Simulation summary

YMn₆Sn₄Ge₂ [P6/mmm] was studied in DFT-r2SCAN, where its volume equals 17.9 Å³ per atom.

Within r²SCAN+rVV10, Zn₃BeTe₄ [I4̄2m] is found to have a volume of 26.7 Å³ per atom.

Within r²SCAN+U, Cs4BaV6O18 [R3c] is found to have a volume of 19.4 Å³ per atom.

LaPd₂ [Cmcm] was studied in DFT-r2SCAN, where its volume equals 21.2 Å³ per atom.

Within r²SCAN+rVV10, KCdScTe3 [Cmcm] is found to have a volume of 31.9 Å³ per atom.

Na₂Zn₂Si₂O₇ [Ama2] was studied in DFT-r2SCAN, where its volume equals 12.3 Å³ per atom.

Within r²SCAN+U, AgPS [Pnma] is found to have a volume of 20.8 Å³ per atom.

Within r²SCAN+rVV10, Au3AsTe4 [Pmn21] is found to have a volume of 30.4 Å³ per atom.

Na₂In₃Ge [P3m1] was studied in DFT-r2SCAN, where its volume equals 25.0 Å³ per atom.

LiCdInSe₃ [Cm] was studied in r²SCAN+rVV10, where its volume equals 26.6 Å³ per atom.

Within DFT-r2SCAN, CaLa₄Si₃O₁₃ [P6₃] is found to have a volume of 13.7 Å³ per atom.

Sc2GeTe4 [C2/m] was studied in DFT-HSE06, where its volume equals 29.9 Å³ per atom.